Q: What does PBE+D3(BJ) give for the (001) surface of Li2AgSn2 (I41/amd) (9.9 Å film) (remark: doubtful: it includes the strain energy of another functional's geometry)?
A: The surface energy is 1.29 J/m2.

Q: What does revPBE+D3(BJ) give for the (001) facet of CsSrBr₃ (cesium strontium bromide) (Pnma) (8.1-Å-thick slab) (remark: doubtful: it includes the strain energy of another functional's geometry)?
A: The surface energy is 0.33 J/m2.

Task: estimate the PET-OMAD-S (machine-learned potential) result for the (010) surface of InGa2Al3As6 (Cm) (12.2 Å film).
Answer: surface energy 0.69 J/m2

Task: estimate the rev-vdW-DF2 result for the (101̄0) facet of TiSe (titanium(II) selenide) (P6₃/mmc) (5.8-Å-thick slab) (remark: doubtful: it includes the strain energy of another functional's geometry).
Answer: surface energy 0.90 J/m2

Task: estimate the PET-OMat-S (machine-learned potential) result for Mg₂BeCd₂Te₅(112̄0) (R3m) (6.8-Å-thick slab).
Answer: surface energy 0.23 J/m2

Q: What does Stillinger-Weber (force field) give for wurtzite zinc monosulfide(101̄0) (9.8-Å-thick slab)?
A: The surface energy is 1.03 J/m2.

Task: estimate the PET-MAD-S 1.6 (machine-learned potential) result for the (001) surface of FeAsS (P21/c) (5.2 Å film).
Answer: surface energy 1.07 J/m2

Task: estimate the GGA-PBE result for MoRu(110) (Pm3̄m) (13.2-Å-thick slab) (remark: doubtful: the cells may differ in a second way, such as a distortion that only some of them made, so their differences needn't come from the stated change).
Answer: surface energy 1.09 J/m2